PBE0-D3(BJ)//ωB97X-D3(BJ) run on gas-phase abstraction Ir(MeCp)(cod) + CH3 → Ir(cyclo[C(CH2)CHCHCHCH])(cod) + CH4, cod: 1,5-cyclooctadiene (remark: the same calculation in ωB97M-V missed its lab check on transition metals' reaction enthalpies) finished: ΔH_rxn at 298 K = -57.6 kJ mol⁻¹
ωB97M-V//PBE0-D3(BJ) run on the gas-phase reaction TeHI → Te + HI (remark: not checked against measurements; spin-orbit coupling is treated only roughly) finished: enthalpy of reaction at 298 K = 130.6 kJ mol⁻¹, Gibbs free energy change of the reaction at 298 K and 1 bar = 102 kJ mol⁻¹, Gibbs free energy change of the reaction at 500 K and 1 bar = 82 kJ mol⁻¹, Gibbs free energy change of the reaction at 700 K and 1 bar = 62 kJ mol⁻¹
ωB97M-V//ωB97X-D3(BJ) run on gas-phase ligand exchange MoH2Cp2 + AlH3 → MoH3Cp + AlH2Cp (remark: not checked against measurements) finished: ΔH_rxn at 298 K = 234.7 kJ mol⁻¹, free enthalpy of reaction Δ_rG at 100 °C and 1 bar = 202.4 kJ mol⁻¹, free enthalpy of reaction Δ_rG at 200 °C and 1 bar = 193.6 kJ mol⁻¹, free enthalpy of reaction Δ_rG at 300 °C and 1 bar = 184.6 kJ mol⁻¹, free enthalpy of reaction Δ_rG at 400 °C and 1 bar = 175.5 kJ mol⁻¹
PBE0-D3(BJ)//ωB97X-D3(BJ) run on vapor-phase oxidative addition (OA) step Pt(CH3)2 + SiH2Cl2 → PtH(SiHCl2)(CH3)2 (remark: the same calculation in ωB97M-V missed its lab check on transition metals' reaction enthalpies; a species has a lower, rearranged form; the bond is only partly broken in the product) finished: ΔH_rxn at 298 K = -110.6 kJ mol⁻¹
PBE0-D3(BJ) run on gas-phase reaction Zr(CH3O)(MeCp)2(CH3) → Zr(cyclo[C(CH2)CHCHCHCH])(MeCp)(CH3) + CH3OH (remark: not checked against measurements) finished: enthalpy of reaction at 298 K = 219.3 kJ mol⁻¹, entropy change on reaction at a temperature of 298 K and a pressure of 1 bar = 157 J/(mol K)
CCSD(T)//ωB97X-D3(BJ) run on homogeneous gas reaction in which SiH3N(CH3)2 and BH3 swap ligands to yield SiH4 and BH2N(CH3)2 (remark: not checked against measurements) finished: ΔH_rxn at 298 K = -123.4 kJ mol⁻¹
PBE0-D3(BJ) run on gas-phase reaction Al(CH3O)I2 → AlHI2 + HCHO (remark: not checked against measurements) finished: enthalpy of reaction at 298 K = 220.3 kJ mol⁻¹, entropy change on reaction at a temperature of 298 K and a pressure of 1 bar = 146 J/(mol K)
PBE0-D3(BJ) run on gas-phase reaction AsMe3 + HF → AsMe2F + CH4 finished: enthalpy of reaction at 298 K = -50.0 kJ mol⁻¹, reaction entropy at a temperature of 298 K and a pressure of 1 bar = 9 J/(mol K)
CCSD(T)//PBE0-D3(BJ) run on gas-phase reaction SnCl2 + NH3 → SnCl(NH2) + HCl (remark: not checked against measurements) finished: enthalpy of reaction at 298 K = 75.1 kJ mol⁻¹
ωB97M-V//PBE0-D3(BJ) run on gas-phase reaction BH2(NHMe) → BH3 + HN=CH2 (remark: not checked against measurements) finished: enthalpy of reaction at 298 K = 268.5 kJ mol⁻¹, Gibbs free energy change of the reaction at 298 K and 1 bar = 225 kJ mol⁻¹, Gibbs free energy change of the reaction at 500 K and 1 bar = 194 kJ mol⁻¹, Gibbs free energy change of the reaction at 700 K and 1 bar = 165 kJ mol⁻¹
r²SCAN-D4//ωB97X-D3(BJ) run on the gas-phase reaction Zr(N(CH3)2)4 + SiH(NH2)3 → ZrH(N(CH3)2)3 + Si(NH2)3(N(CH3)2), second reactant: a molecular model of a hydride on nitride; surface modeled: silicon nitride (remark: not checked against measurements) finished: ΔH_rxn at 298 K = 26.0 kJ mol⁻¹
ωB97M-V//PBE0-D3(BJ) run on gas-phase reaction CH2CHCHCHCCH → CH2CHCHCCCH + H (remark: not checked against measurements) finished: enthalpy of reaction at 298 K = 425.0 kJ mol⁻¹
ωB97M-V//ωB97X-D3(BJ) run on homogeneous gas reaction in which RuOF4 and Al(CH3)3 swap ligands to yield RuO(CH3)F3 and Al(CH3)2F (remark: not checked against measurements) finished: ΔH_rxn at 298 K = -241.2 kJ mol⁻¹, free enthalpy of reaction Δ_rG at 100 °C and 1 bar = -247.3 kJ mol⁻¹, free enthalpy of reaction Δ_rG at 200 °C and 1 bar = -249.3 kJ mol⁻¹, free enthalpy of reaction Δ_rG at 300 °C and 1 bar = -251.4 kJ mol⁻¹, free enthalpy of reaction Δ_rG at 400 °C and 1 bar = -253.4 kJ mol⁻¹
PW6B95-D3(BJ)//ωB97X-D3(BJ) run on gas-phase proton-transfer reaction MoO2Br2 + H2O2 → MoO2(OOH)Br + HBr (remark: the same calculation in ωB97M-V missed its lab check on transition metals' reaction enthalpies) finished: ΔH_rxn at 298 K = 21.9 kJ mol⁻¹
ωB97M-V//ωB97X-D3(BJ) run on gas-phase insertion reaction of SiCl2 with SiF4 giving SiCl2FSiF3 finished: ΔH_rxn at 298 K = -101.8 kJ mol⁻¹, free enthalpy of reaction Δ_rG at 100 °C and 1 bar = -46.4 kJ mol⁻¹, free enthalpy of reaction Δ_rG at 200 °C and 1 bar = -30.8 kJ mol⁻¹, free enthalpy of reaction Δ_rG at 300 °C and 1 bar = -15.2 kJ mol⁻¹, free enthalpy of reaction Δ_rG at 400 °C and 1 bar = 0.3 kJ mol⁻¹
CCSD(T)//PBE0-D3(BJ) run on gas-phase reaction NiCl2 + NH3 → NiCl(NH2) + HCl (remark: not checked against measurements; the program warned about an electronic state; a large T1 diagnostic) finished: enthalpy of reaction at 298 K = 62.4 kJ mol⁻¹
ωB97M-V//ωB97X-D3(BJ) run on the gas-phase ligand exchange RhCl(CO)2 + AlH(CH3)2 → RhH(CO)2 + Al(CH3)2Cl (remark: not checked against measurements) finished: ΔH_rxn at 298 K = -92.0 kJ mol⁻¹, free enthalpy of reaction Δ_rG at 100 °C and 1 bar = -95.2 kJ mol⁻¹, free enthalpy of reaction Δ_rG at 200 °C and 1 bar = -96.2 kJ mol⁻¹, free enthalpy of reaction Δ_rG at 300 °C and 1 bar = -97.2 kJ mol⁻¹, free enthalpy of reaction Δ_rG at 400 °C and 1 bar = -98.3 kJ mol⁻¹
PBE0-D3(BJ) run on gas-phase reaction Al(CH3CH(CH2)CH3)2(EtCp) → Al(CH3CH(CH2)CH3)2 + EtCp (remark: not checked against measurements) finished: enthalpy of reaction at 298 K = 324.4 kJ mol⁻¹, entropy change on reaction at a temperature of 298 K and a pressure of 1 bar = 209 J/(mol K)
r²SCAN-D4//PBE0-D3(BJ) run on gas-phase reaction Al(Me-amd)(CH3)2 → Al(CH3NC(CH3)NCH2)(CH3)2 + H, Me-amd: N,N'-dimethylacetamidinate (remark: not checked against measurements) finished: enthalpy of reaction at 298 K = 341.5 kJ mol⁻¹
ωB97M-V//ωB97X-D3(BJ) run on gas-phase reaction Zr(N(CH3)2)4 + cyclo[NHSiH2NHSiH2] → Zr(NHSiH2NHSiH2N(CH3)2)(N(CH3)2)3, second reactant: a molecular model of a silazane ring of two Si; surface modeled: silicon nitride (remark: not checked against measurements; the new group bends back onto the metal, which a surface may not allow; a structure keeps a stray imaginary mode) finished: ΔH_rxn at 298 K = -139.2 kJ mol⁻¹, free enthalpy of reaction Δ_rG at 100 °C and 1 bar = -62.6 kJ mol⁻¹, free enthalpy of reaction Δ_rG at 200 °C and 1 bar = -42.8 kJ mol⁻¹, free enthalpy of reaction Δ_rG at 300 °C and 1 bar = -23.4 kJ mol⁻¹, free enthalpy of reaction Δ_rG at 400 °C and 1 bar = -4.2 kJ mol⁻¹
r²SCAN+rVV10//PBE0-D3(BJ) run on gas-phase reaction HMe-amd → CH3NHC(CH3)N + CH3, HMe-amd: N,N'-dimethylacetamidine finished: enthalpy of reaction at 298 K = 294.0 kJ mol⁻¹
ωB97M(2)//PBE0-D3(BJ) run on gas-phase reaction Te(NiPr2)2 → TeH(NiPr2) + iPrN=CMe2 (remark: not checked against measurements) finished: enthalpy of reaction at 298 K = 47.1 kJ mol⁻¹
optB88-vdW//PBE0-D3(BJ) run on gas-phase reaction Pt(CH3)2(cod) → Pt(cyclo[CH2CH2CHCHCH2CHCHCH])(CH3) + CH4, cod: 1,5-cyclooctadiene (remark: not checked against measurements) finished: enthalpy of reaction at 298 K = 90.8 kJ mol⁻¹
RPBE//PBE0-D3(BJ) run on gas-phase reaction CH3CH2CCH → CH2CCH + CH3 finished: enthalpy of reaction at 298 K = 282.2 kJ mol⁻¹